Crystal & System & Theory & Remark & Result \\
\hline
bilayer of H-MoSTe (S-Mo-Te from the bottom) in AbA AbA stacking & stacking sequence read from the bottom up, capital letters denote anions & DFT (LDA) & not checked against measurements; rough, as the gap is nearly or fully closed & relative energy with respect to AbA BcB stacking 94.05 meV per unit cell; vertical separation between the closest atomic planes of neighboring layers 3.819 Å; electrostatic potential jump from the vacuum below to the vacuum above 2585.5 mV \\
WSSe bilayer (SWSe/SeWS from the bottom) with AbA AbA registry & +4% equibiaxial strain, bottom-up stacking notation, uppercase anions & HSE06-D3(BJ) on r2SCAN+rVV10 geometries & not checked against measurements; sensitive to the layer spacing, which this method didn't relax & relative energy with respect to AbA BcB stacking 139.82 meV per unit cell \\